Calculated properties

When the reaction TiF4* + AlCl3* → AlCl3F* + TiF3* on Al-terminated γ-TiAl(110) is calculated with rev-vdW-DF2 (remark: this method puts whole depositions too far uphill), the reaction energy (each species adsorbed separately) is 0.82 eV.

When the gas-phase reaction InMe(OH)2 → InMe(OH) + OH is calculated with a collision-limit estimate on r2SCAN-D4//PBE0-D3(BJ) (remark: not checked against measurements), the log10 of an upper bound on the high-pressure rate constant in s⁻¹ (200 °C) is -20.6, the log10 of an upper bound on the high-pressure rate constant in s⁻¹ (300 °C) is -13.9 and the log10 of an upper bound on the high-pressure rate constant in s⁻¹ (400 °C) is -9.1.

When gaseous B(SH) (name: (sulfanyl)boron) is calculated with ωB97M-V without VV10//ωB97X-D3(BJ), the dipole moment is 2.05 D.

We ran transition-state theory on rev-vdW-DF2//r2SCAN+rVV10 on the reaction Mo(MeCp)(CO)2(NO) → Mo(MeCp)(CO)(NO)* + CO (Mo(MeCp)(CO)2(NO) = dicarbonyl(methylcyclopentadienyl)(nitrosyl)molybdenum) on amorphous TiO2 with 4.1 OH/nm² (1.46 nm² supercell, gas pressure 10 Pa) (remark: this method missed its lab check on sticking probabilities; one patch of a glass that a learned potential made; with estimated vibrations) and found that its log10 of the rate constant of the reaction from the adsorbed state in s⁻¹ (250 °C) is -1.3.

We ran harmonic transition-state theory on rev-vdW-DF2 on c-[C(CH3)(NCH3)N(CH3)Si]* → SiC(CH3)(NCH3)2* on Ru(10-11) (remark: this method missed its lab check on barriers; only an estimate, as no saddle converged; further bonds break past the saddle) and found that its log10 of the backward rate constant in s⁻¹ (300 °C) is 1.3.

When orthorhombic Ca2In in Pnma (geometry optimized at the r²SCAN level, axis convention b < a < c) is calculated with GGA-PBEsol, the ballistic conductance per area (across the (111) plane) is 0.221 ×10¹⁵ S/m².

When tetragonal ScCu2Si2 in I4/mmm is calculated with r²SCAN (remark: not checked against measurements), the share of the Fermi surface area (open sheets) is 81 % and the share of the Fermi surface area (closed hole pockets) is 19 %.

We ran harmonic transition-state theory on RPBE//rev-vdW-DF2 on the dissociation step *BHOH → *BH + *OH on the (110) facet of Mo and found that its log10 of the forward rate constant in s⁻¹ (200 °C) is 0.4, its log10 of the forward rate constant in s⁻¹ (300 °C) is 2.5, its log10 of the forward rate constant in s⁻¹ (400 °C) is 4.1 and its log10 of the backward rate constant in s⁻¹ (300 °C, per site at unit coverages) is 4.2.

When one He atom in hydrogenated amorphous silicon carbide (SiC:H) with 42% H (modelled as Si40C44H60) (at one cell's bottleneck, in a ring of 12 Si and 12 C atoms, centred 1.6 Å from the nearest atom of the undisturbed glass, closest contact He to H 1.82 Å) is calculated with PBE0-D3(BJ) on r2SCAN+rVV10 geometries (remark: not checked against measurements; the glass is a bond-switching model), the barrier to permeation (highest point of the easiest path through the glass, relative to the free gas) is 0.56 eV and the barrier to diffusion (highest point of the easiest path through the glass, relative to the lowest site) is 0.54 eV.

When SiH3F(ads) → SiH2F(ads) + H(ads) on Si-terminated TaSi2(10-12) is calculated with harmonic transition-state theory on r2SCAN+rVV10//rev-vdW-DF2 (remark: the same calculation in rev-vdW-DF2 missed its lab check on barriers), the log10 of the forward rate constant in s⁻¹ (200 °C) is 12.7, the log10 of the forward rate constant in s⁻¹ (300 °C) is 12.8, the log10 of the forward rate constant in s⁻¹ (400 °C) is 12.9, the log10 of the backward rate constant in s⁻¹ (300 °C, per site at unit coverages) is 9.7 and the log10 of the reaction probability per collision from the gas (300 °C) is 0.0.

When V_O near the a-SiO2/a-InGaZnO4 interface (1.6 Å into the amorphous SiO2 from interface 1, total charge 0, reaction: the O vacancy + H2 → 2 H on its cations) is calculated with r²SCAN (remark: one path at one site in one model; the bonds that change differ from those named; may include a change elsewhere in the stack; not checked against measurements), the forward barrier is 1.68 eV, the reverse barrier is 2.08 eV and the reaction energy (final less initial state) is -0.40 eV.

We ran PBE0-D3(BJ)//ωB97X-D3(BJ) on the gas-phase dissociation B(OMe)3 → B(OMe)2 + OCH3 (remark: not checked against measurements) and found that its bond dissociation energy at 0 K is 5.49 eV.